Simulation summary

1. trigonal AgScP2S6 in P-31c, no. 163: HSE06+D3 calculated band-gap energy 2.95 eV
2. Zn2ScNbO6 in R3: HSE06 calculated band-gap energy 4.89 eV
3. orthorhombic zinc germanium nitride in Pmc21, no. 26: r2SCAN calculated band-gap energy 1.76 eV [experiment: ZnGeN2 (Pna21): band gap = 3.2 eV]
4. orthorhombic potassium cyanate in Pbcm, no. 57: HSE06 calculated band-gap energy 6.33 eV
5. tetragonal PbS3 in P-421m, no. 113: HSE06 calculated band-gap energy 1.14 eV
6. Cd(OH)Br in P3m1: DD-r2SCANH with spin-orbit coupling calculated band-gap energy 3.76 eV
7. Cs2ScInBr6 in Fm-3m: HSE06 calculated band-gap energy 3.02 eV
8. trigonal PtZrSe4 in P-3m1, no. 164: r2SCAN+rVV10 calculated band-gap energy 0.12 eV